Computed values

crystal; symmetry; experiment; method; result
In2 Sn1 Ti5; I4/mmm; -; r2SCAN meta-GGA; "shear modulus G 62.3 GPa; modulus of elasticity 156 GPa; Poisson's ratio σ 0.25; calculated density 6.55 g/cc; incompressibility K 105 GPa; A^U 1.1"
Ag1 Fe2 S3; P21/c; Ag1 Fe2 S3 (argentopyrite, Pmmn): density 4.25 g/cm³; r2SCAN meta-GGA; "shear modulus G 16.1 GPa; modulus of elasticity 43.7 GPa; Poisson's ratio σ 0.36; calculated density 4.23 g/cc; incompressibility K 49.6 GPa; A^U 0.43"
B4 Cr3 Mo2; P21/c; -; r2SCAN meta-GGA; "smallest boron–boron separation d_min 1.81 Å; NN Cr–B separation 2.13 Å; NN Mo–B separation 2.29 Å"
O5 Pu1 Sb1; C2/c; -; r2SCAN shifted to the HSE06 gap; "photon energy at which the direct absorption coefficient reaches 1 μm⁻¹ 3.29 eV; calculated excess of the optical onset over the energy gap 0.16 eV; photon energy at which the direct absorption coefficient reaches 10 μm⁻¹ 4.31 eV; direct optical absorption coefficient α at λ = 589 nm 0.00 per μm; ideal solar conversion efficiency of a 0.5 micron thick PV cell without phonon-assisted absorption 2.2 %"
Ag3 Br2 Cl6 Pt1; C2/m; -; r2SCAN+rVV10; electronic density of states N(E_F) with SO coupling 0.58 per eV per atom
Ag8 Ba3 In3; C2/m; -; r2SCAN meta-GGA; E_form -0.3 eV atom⁻¹
As1 Cu1 O4 Tl2; P21; -; r2SCAN meta-GGA; V/N 18 Å³/atom
Eu2 Se3 Tl1; Immm; -; r2SCAN+rVV10; "mean Bader basin volume V_Bader of Tl 28.3 Å³; mean Bader basin volume V_Bader of Eu 20.1 Å³; mean Bader basin volume V_Bader of Se 34.9 Å³"